Calculated properties

## 3C-SiC [F-43m], Ta atom occupying a Si lattice site (Ta_Si), charge +1, no free-carrier scattering
PBEsol (partly with r²SCAN force constants) + T-matrix and Boltzmann transport results
remark: the same calculation in r2SCAN missed its lab check on dopants that give free carriers; the defect's scattering is probably a little low; from a small supercell, whose images affect the defect strongly
defect concentration n_d that lowers κ_L by 10% at 300 K: 1.1e+18 per cm³
defect concentration n_d that lowers κ_L by 50% at 300 K: 3.3e+19 per cm³

## hydroxylated monoclinic ZrO2(-111), with 4.5 bridging OH per nm², reaction [C2H5O]* + HfCl4 → Cl* + [C2H5O]HfCl3* at a full inhibitor layer of ethanol (bound by EtOH + OH* → C2H5O* + H2O; 4.5 per nm²), 1.33 nm² cell, gas at 10 Pa
transition-state theory on ωB97M-V//r²SCAN+rVV10 results
remark: not checked against measurements; from a constrained structure, not a true saddle; in the adsorbed product the ligand only bridges to the surface; other bonds change too; the separated products may be too high; with estimated vibrations
log₁₀ of the net reaction rate per surface site (s⁻¹) at 150 °C, side reactions ignored: 4.2
log₁₀ of the net reaction rate per surface site (s⁻¹) at 250 °C, side reactions ignored: 4.1
log₁₀ of the net reaction rate per surface site (s⁻¹) at 350 °C, side reactions ignored: 4.0

## isolated neutral Ca–Se diatomic system, lowest electronic state found, relative to the separate atoms
scalar-relativistic MP2 results
remark: not checked against measurements
energy relative to the separated atoms at R = 0.9 Å: 182.1 eV
energy relative to the separated atoms at R = 1 Å: 120.3 eV
energy relative to the separated atoms at R = 1.1 Å: 79.34 eV
energy relative to the separated atoms at R = 1.2 Å: 52.40 eV
energy relative to the separated atoms at R = 1.4 Å: 24.29 eV
energy relative to the separated atoms at R = 1.5 Å: 16.40 eV

## amorphous In-Ga-Zn oxide (In:Ga:Zn = 4:1:1), In atom (bonded to 5 O and 1 H; to 5 O without the defect; 2.21 Å from the defect) at an O vacancy holding two H (charge +2; as one H on metal and a hydroxyl; the missing O was bonded to 4 In; nearest metals In at 2.1 Å, In at 2.2 Å, In at 2.3 Å, In at 2.7 Å and In at 3.6 Å)
r2SCAN results
remark: not checked against measurements; a learned potential made the glass; includes a lasting rearrangement of the glass; without the cell's charged background, about 0.2 eV higher per unit of positive charge; with the core hole its sign may differ
In 1s binding energy shift without final-state effects, relative to the In average in the defect-free film: 0.23 eV
ΔE_B(In 1s, initial state) with respect to the same site in the defect-free cell: 0.37 eV

## surface reaction Ti(NH3)Br2_ads → Ti(NH3)Br_ads + Br_ads on TiN(100), N/Ti termination
harmonic transition-state theory on RPBE//rev-vdW-DF2 results
lg(k_fwd/s⁻¹) at 200 °C: 4.2
lg(k_fwd/s⁻¹) at 300 °C: 5.9
lg(k_fwd/s⁻¹) at 400 °C: 6.9

## dissociation of adsorbed TiCl3 into adsorbed TiCl2 and an adsorbed Cl atom on Al-terminated γ-TiAl(110)
r²SCAN+rVV10//rev-vdW-DF2 results
remark: the same calculation in rev-vdW-DF2 missed its lab check; the energy of spin polarization is rev-vdW-DF2's; the slab's lower magnetic state isn't used
E_a from the adsorbed reactant: 0.47 eV

## the gas-phase dissociative ionization e⁻ + BH2(SiH3) → BH(SiH3) + H⁺ + 2 e⁻
ωB97M-V//ωB97X-D3(BJ) results
remark: not checked against measurements
thermochemical threshold at 0 K: 17.79 eV

## a-C:H with a hydrogen content of 36 at.% (simulation cell C96H54), one NH3 molecule, at one cell's lowest site, centred 2.12 Å from the nearest atom of the undisturbed glass, closest contact H to C 2.11 Å
r²SCAN on r²SCAN+rVV10 geometries results
remark: not checked against measurements; the glass is a bond-switching model; for the intact gas, which may also react with the glass
solution energy E_sol (gas-phase reference, negative = bound): 0.21 eV

## HfO2 [P2_1/c], baddeleyite structure, axes a < b < c, β = 100°, in tension along [010], other stresses relaxed
PBEsol results
true stress in tension at 11.2% strain: 27.7 GPa
true stress in tension at 11.9% strain: 27.0 GPa

## Si(100)-(2×1), with one OH and one H on each dimer, and every OH on the same side of the row, band of the Si-H stretch of SiH bonded to three Si (2 modes per cell) at the reacting site before the step O-H* + MoO2Cl2 → O-MoO2Cl* + HCl, 1.2 nm² cell
rev-vdW-DF2 results
intensity-weighted centroid of the harmonic frequencies: 2075 cm-1

## HfSiO4 [I4_1/amd], H–F complex (H_i–F_O), charge 0, C1 symmetry, local vibrational mode: the 3rd highest of 4, mostly of atoms other than the defect's H and F, in a phonon gap
RPBE at r²SCAN's lattice results
remark: its lab check passed, but had no case like this
ω_harm (96-site cell, 1 k-point): 828 cm-1

## H2S on OCH3-functionalized α-cristobalite SiO2(101) (4.9 OCH3 per nm²), coverage 0.61 per nm², intact
RPBE-D3//r²SCAN+rVV10 results
remark: not checked against measurements; distant slab atoms move, so it may depend on the cell's size
E_ad (negative values indicate attraction to the surface): -0.28 eV

## amorphous In-Ga-Zn oxide (In:Ga:Zn = 3:1:2), In atom (bonded to 5 O; 3.54 Å from the defect) at an O vacancy (charge 0; the missing O was bonded to 1 In, 1 Ga and 2 Zn; nearest metals Ga at 1.8 Å, Zn at 1.9 Å, Zn at 2.4 Å, In at 2.5 Å and In at 3.4 Å)
HSE06 on r²SCAN geometries results
remark: such values missed their lab check, which had only other elements; a learned potential made the glass
¹¹⁵In C_Q: 215 MHz

## hexagonal close-packed Ti, r2SCAN structure
LAK + Boltzmann transport with a constant mean free path results
remark: not checked against measurements; the lattice has imaginary phonons at 295 K in one or more functionals
transverse ordinary magnetoresistance Δρ/ρ_0 (three-axis mean, B × mean free path = 100 T·nm): 0.25 %
transverse ordinary magnetoresistance Δρ/ρ_0 (three-axis mean, B × mean free path = 1000 T·nm): 16 %
longitudinal orbital magnetoresistance Δρ/ρ at Bℓ = 100 T nm, averaged over three axes: 0.044 %
longitudinal orbital magnetoresistance Δρ/ρ at Bℓ = 1000 T nm, averaged over three axes: 1.5 %

## GaP [F-43m], (111) nanotwin three interplanar spacings thick, both faces together
r2SCAN results
remark: not checked against measurements
fault energy per unit area: 42.4 mJ/m²
unrelaxed fault energy: 44.4 mJ/m²

## surface reaction CH3CH* + O* ⟶ CH2CH* + OH* on the Ru(10-11) slab
r²SCAN+rVV10//rev-vdW-DF2 results
remark: the same calculation in rev-vdW-DF2 missed its lab check
barrier height from the separately adsorbed reactants: 1.27 eV